Calculated properties

B2 CoFe (-1% (111) biaxial strain) was studied in EAM (force field), where its lowest q = 0 optical phonon frequency ν_opt (minus sign if imaginary) equals 282.8 cm⁻¹.